At the r²SCAN+rVV10 level, the etch step Br2(g) → Br (on a further Ge) + Br (on the site's neighbour Ge and the site's own Ge), with the surface's Ge-Ge (the named bond) parted (the first reaction of Br2 near the Ge-Ge back bond of (*Ge)2(*GeBr)GeBr) on Ge(100)-(2×1), with one Br on each dimer atom (1.28 nm² cell) (remark: so low a frequency is only rough) shows a lower bound on the transition state's imaginary frequency of 70 cm-1.

According to r²SCAN on r²SCAN+rVV10 geometries, a C atom (bonded to 3 H and C; C-C 1.48 Å) of intact adsorbed acetylacetone (enol) on fluorine-passivated anatase TiO2(101), 5.2 terminal + 5.2 bridging F per nm² (coverage 0.86 per nm²) (remark: a bond of the surface opens) has a Bader charge of C (ground state) of 0.04 e, a Bader charge of C (with the core hole, counting its charge) of -1.12 e and an adsorbate's gain of Bader electrons with the core hole (which overstates the charge transfer) of 0.11.

At the level of a mean-field microkinetic model on optB88-vdW//rev-vdW-DF2 (worse than guessing on published processes), thermal ALD of CuAl on Al/Cu-terminated η2-CuAl(001) (axes b < c < a) from Cu(dmap)2, then AlH3(N(CH3)3) (doses: 10 Pa for 2 s then 100 Pa for 10 s, with 5 s purges, dmap: 1-dimethylamino-2-propoxide) (remark: this model missed its lab check; growth from the precursor alone may be false; the precursor already loosens a ligand as it lands; the model has no sink for the precursor's carbon, so any that stays limits growth; saturation is unsure, as dense layers rebuild the surface; unlimited, CVD-like growth from an endless supply of gas, off the film's composition, with solid C favoured; the co-reactant alone keeps depositing its own metal) shows a net Al growth per cycle (400 °C) of 1.1e+07 atoms/nm² and a net Cu growth per cycle (400 °C) of 780 atoms/nm².

At the TASK on r²SCAN geometries level, Ge-substituted cubic BN (F-43m) ([Ge] = 1.3×10²¹ cm⁻³, 1.56% of B sites) (periodic array of neutral dopants, at the undoped r2SCAN lattice, no spin-orbit coupling) (remark: the same calculation in HSE06 missed its lab check) shows a Fermi level above the valence band edge of 5.830 eV, an optical effective mass of the electrons of 0.400 m_e and a unscreened plasma energy of 2.14 eV.

At the hybrid DFT (HSE06) level, an interstitial Ir atom in alpha-Al2O3 (charge +2, spin 1/2, about Ci symmetry, nucleus: Al with 6 O at 1.81 to 1.99 Å, 3.75 Å from the atom with the most spin, mean of 2 alike) (remark: the isotropic part lacks core polarization) shows a principal ²⁷Al hyperfine value (smallest in size) of 7.23 MHz, a principal ²⁷Al hyperfine value (middle in size) of 7.52 MHz and a principal ²⁷Al hyperfine value (largest in size) of 11.3 MHz.

At the DFT (r2SCAN) level, a defect pair of Hf replacing Al and Sc replacing Al in AlN (charge +1) (remark: such values missed their lab check) shows an initial-state N 1s binding-energy shift from the perfect crystal (one atom 1.3 Å from the defect's centre) of 0.74 eV, an initial-state N 1s binding-energy shift from the perfect crystal (one atom 2.0 Å from the defect's centre) of 0.57 eV, an initial-state N 1s binding-energy shift from the perfect crystal (mean over 2 atoms 2.6 Å from the defect's centre) of 0.74 eV, an initial-state N 1s binding-energy shift from the perfect crystal (mean over 2 atoms 3.1 Å from the defect's centre) of 0.10 eV, an initial-state N 1s binding-energy shift from the perfect crystal (one atom 3.5 Å from the defect's centre) of 0.87 eV and an initial-state N 1s binding-energy shift from the perfect crystal (one atom 4.2 Å from the defect's centre) of 0.81 eV.

According to ωB97M-V/SMD//B3LYP-D4, the second intermediate in the aqueous cleavage of the Si-O bond of SiF3-OZr(OH)3 (a cluster model of a silicate of Zr) by F⁻ (3 further explicit waters, etchant at 1 mol/L, associative path; at this point: adduct) has a Si-O Wiberg bond order (bond to the leaving group) of 0.68, an intrinsic atomic orbital charge on the central Si of 2.05 e and an intrinsic atomic orbital charge on the leaving O of -0.87 e.

According to ωB97X-D3(BJ), gaseous V(SiMe3)Cl3 (name: trichloro(trimethylsilyl)vanadium) has a lowest Hirshfeld spin population on one Cl atom of -0.02 and a highest Hirshfeld spin population on one Cl atom of 0.04.